Crystal, Symmetry, Method, Electronic DOS in a window of about ±0.4 eV centered on the Fermi energy [states/eV per atom]
ordered Ga1.5Al0.5NAs, P3m1, DFT-PBEsol, 0.131